Simulation summary

| compound | symmetry | system | method | remark | highest phonon wavenumber at q = 0 (without LO–TO splitting) [cm^-1] |
|---|---|---|---|---|---|
| BaPdP | P6_3/mmc, hexagonal | - | PET-MAD-S 1.6 (machine-learned potential) | without LO-TO splitting | 250 |
| ordered Sn0.375Ge0.375Si0.25 | R3m, rhombohedral | - | DFT (PBEsol) | without LO-TO splitting | 334 |
| MgHg4S3Te2 | R3m, rhombohedral | - | r2SCAN meta-GGA | without LO-TO splitting | 282 |
| Pb2CdSnTe4 | R3m, rhombohedral | +2% uniaxial strain along [0001] | SevenNet-l3i5 (machine-learned potential) | without LO-TO splitting | 120 |